Computed values

[Boltzmann equation in r²SCAN+D4, with Cl's mass set to 1] rhombohedral GeCl (R-3m, rhombohedral), temperature: 300, mass of: Cl, mass: 1.0: free path beyond which half of the heat is carried at 300 K by the Boltzmann equation in r2SCAN, with one element's mass changed = 37.4 nm